First-principles data

[HSE06-D3//r2SCAN+rVV10] MoCl5 adsorbed on dried amorphous SiO2, with strained, exposed Si and 1.4 free OH per nm², coverage 0.69 per nm², reacted: split into MoCl4 (on O) and Cl (on Si), 1 Mo-Cl bond opened (remark: the same calculation in r2SCAN+rVV10 missed its lab check; one small patch, and a learned potential made the glass; the surface is metastable, as it has a lower form; other products may be lower): energy of reactive adsorption from the gas phase, negative for exothermic adsorption = -3.45 eV
[rev-vdW-DF2//r2SCAN+rVV10] F2 on a Si(100)-(2×1) slab whose dimers each hold one OH and one H, with all OH on the same side of the row, coverage 0.85 per nm², reacted: split into 2 × F (on Si), 1 F-F bond opened (remark: not checked against measurements): energy of reactive adsorption from the gas phase, negative for exothermic adsorption = -7.74 eV